Computed values

Q: What does transition-state theory on rev-vdW-DF2//r2SCAN+rVV10 give for the etch step (*Ge)(*GeH)(*Si)Si(OH) + H2O(g) + H2O(g) → (*GeH)(*Si)Si(OH)2 + *GeH + H2O(g) (H2O breaking the Si-Ge back bond, with a second H2O as the proton's relay) on Si0.5Ge0.5(100) with each Si–Ge dimer capped by OH at Si and H at Ge, alternating sides along the row (reacting Si initially bonded to O (1.66 Å), Si (2.36 Å), Ge (2.39 Å) and Ge (2.47 Å), breaking the 2.39 Å bond, cell area 1.22 nm²) (remark: r2SCAN+rVV10 missed its lab check on barriers; a higher saddle may lie on the way; a lower path may exist; one random arrangement of the alloy)?
A: The log10 of the rate constant of crossing the barrier in s⁻¹ (from the adsorbed state, 25 °C) is -14.7, the log10 of the rate constant of crossing the barrier in s⁻¹ (from the adsorbed state, 250 °C) is -3.7 and the log10 of the rate constant of crossing the barrier in s⁻¹ (from the adsorbed state, 600 °C) is 2.1.